We ran HISS on a dangling bond on a Si atom with two Si-Ge bonds and one Si-O bond near the interface of a HfO2/SiO2 gate stack on Si0.75Ge0.25(001) pseudomorphically strained to Si (0.4 Å into the Si0.75Ge0.25 from interface 4, the lower (001) face of Si0.75Ge0.25 against SiO2, total charge +1, reaction: Si-H + H in a bond of the channel → bare Si + H2) (remark: one path at one site in one model; the same calculation in HSE06 missed its lab check) and found that its ΔE of the initial state vs. lone neutral DB, free H2 and one hole at E_VBM(Si0.75Ge0.25) is -0.69 eV, its transition-state energy relative to an isolated neutral dangling bond, gas-phase H2 and a hole at the valence-band maximum of Si0.75Ge0.25 is 0.70 eV and its final-state energy minus the summed energies of the lone neutral dangling bond, gas-phase H2 and a hole at the Si0.75Ge0.25 valence band edge is -0.21 eV. We ran HISS on a Si dangling bond (backed by three Si) near the interface of SiO2 on Si0.75Ge0.25(001) strained to Si (0.8 Å into the Si0.75Ge0.25 from interface 2, total charge +1, reaction: Si-H + H in a bond of the channel → bare Si + H2) (remark: one path at one site in one model; the H2 is bound to the site; the reactants have a lower arrangement; the same calculation in HSE06 missed its lab check) and found that its ΔE of the initial state vs. lone neutral DB, free H2 and one hole at E_VBM(Si0.75Ge0.25) is -0.35 eV.